DFT results

2H-tungsten(IV) selenide (P6_3/mmc, #194), Ce replacing W (Ce_W) | DFT-HSE06 | distance from the Ce atom to its nearest neighbour, Se (charge 0) 2.70 Å | displacement of the Ce atom from the lattice site (charge 0) 0.00 Å | distance from the Ce atom to its nearest neighbour, Se (charge -1) 2.71 Å | displacement of the Ce atom from the lattice site (charge -1) 0.02 Å | distance from the Ce atom to its nearest neighbour, Se (charge -2) 2.70 Å | displacement of the Ce atom from the lattice site (charge -2) 0.02 Å